Zn2SnSiN4 (Pmn21), Mn on Sn's site | r2SCAN, against HSE06's band edges | EC − ED: 1.41 eV | acceptor level above the VBM: 1.73 eV | trap depth of the deepest defect level, relative to the nearest band edge: 1.14 eV
KCaNb2O6 (Cmmm, #65), (010) surface plane | r2SCAN+rVV10 | surface energy γ: 1.20 J/m^2
InAlO3 (P63/mmc, #194) | r2SCAN+rVV10 | vertical energy gap from the conduction band edge to the next band up: 1.77 eV | minimum VB1–VB2 splitting over states near the VBM: 0.12 eV | effective hole mass mh* along the direction of smallest mass: 1.19 m_0 | effective hole mass mh* along the direction of largest mass: 3.07 m_0 | energy separation between the VBM and the opposite-spin valence band edge: 0.00 eV | energy separation between the highest and second-highest valence bands at the VBM k-point: 0.53 eV
TbNb2N4 (Cmcm, #63), (001) surface plane | r2SCAN meta-GGA | surface energy γ: 1.71 J/m^2
Sc5HfN6 (C2/m, #12) | r2SCAN meta-GGA | formation enthalpy: -2.20 eV per atom
Mg3WN4 (Pmn21) | r2SCAN, averaged at 300 K, over all directions | ⟨mh*⟩: 2.22 m_0
In2SnO5 (Pnma), interstitial Ag | r2SCAN, against HSE06's band edges | trap depth of the deepest defect level, relative to the nearest band edge: 1.02 eV
YMoN2 (C2/m, #12) | r2SCAN meta-GGA | formation enthalpy: -1.14 eV per atom
Pd32C (Pm-3m, #221), spin polarization neglected | r2SCAN meta-GGA | volume: 14.7 A^3/atom
In4As3S (I-42m, #121), V_In⁰ defect, μ_In at the In-rich limit | r2SCAN+rVV10 | formation energy: -0.81 eV
Y5Ga3 (P63/mcm) | r2SCAN meta-GGA | density: 5.12 g/cm³ | signed distance to the hull of all other phases (positive above): 30 meV per atom | cohesive energy (E_coh): 4.22 eV per atom | N(EF): 0.89 per eV per atom
NiNb4S8 (P63/mmc, #194) | r2SCAN meta-GGA | volume: 17.9 A^3/atom
Zr2TaGe2 (P4/mbm, #127), (221) surface plane | r2SCAN+rVV10 | surface energy γ: 2.29 J/m^2
MgNiSi2O6 (C2/c, #15) | r2SCAN meta-GGA (remark: the magnetic order is undecided) | largest atomic magnetic moment: 1.68 Bohr magnetons | magnetisation μ0M: 0.23 T | min(E_non-FM) − EFM: -1 meV per magnetic atom
Sr3RhZn3 (C2/m) | r2SCAN+rVV10 | volume: 26.6 A^3/atom
NaCl-type gallium monotelluride | r2SCAN+rVV10 | computed energy gap: 0.00 eV; vs expt.: GaTe (monoclinic, C2/m): band gap 1.8 eV (direct)
RhNb31N32 (Pm-3m, #221) | r2SCAN meta-GGA | volume: 10.7 A^3/atom
CaFe2O(AsO4)2 (Pnma) | r2SCAN+U | formation enthalpy: -1.88 eV per atom
TiNiP (Pnma, #62), H_i defect | OFR2 | binding energy of a single interstitial H atom: -0.60 eV | relaxation volume of one H interstitial: 2.5 Å^3 | M_tot(host cell + one H atom) − M_tot(host cell): 0.00 Bohr magnetons
CdInSbTe (R3m, #160), (11-20) surface plane | r2SCAN+rVV10 | ionization energy: 5.08 eV
Bi2Ge2Se5 (P-3m1, #164) | HSE06 hybrid DFT | computed direct gap Eg^dir: 0.79 eV | computed SOC-corrected band gap: 0.38 eV
MgCd2Te3 (Cc, #9) | r2SCAN+rVV10 | volume: 34.2 A^3/atom
Au32SeS15 (P-43m) | B3LYP | computed SOC-corrected band gap: 2.87 eV | density: 8.96 g/cm³ | signed distance to the hull of all other phases (positive above): 1 meV per atom
Mg3Au6In (P21/m, #11), (10-1) surface plane | r2SCAN meta-GGA | work function Φ: 4.50 eV
La3AgSnS7 (P63, #173) | r2SCAN meta-GGA | volume: 24.0 A^3/atom
Ag2GeO3 (P212121), (120) surface | r2SCAN meta-GGA | ionization energy: 5.90 eV
ordered In0.875Ga0.125As (F-43m, #216) | r2SCAN+rVV10 | density: 5.58 g/cm³ | signed distance to the hull of all other phases (positive above): 11 meV per atom | cohesive energy (E_coh): 3.24 eV per atom
MgNiSiO4 olivine | r2SCAN+U | total magnetic moment per atom: 0.00 μB/atom
In8TiSi7O28 (Cm, #8) | r2SCANh | computed energy gap: 4.54 eV
Sc3NiSi3 (C2/m, #12) | r2SCAN+rVV10 | volume: 16.6 A^3/atom
BaSn2 (P-3m1) | r2SCAN+rVV10 | bulk elastic modulus: 39 GPa
V32N3 (P2/m, #10) | r2SCAN meta-GGA | volume: 12.6 A^3/atom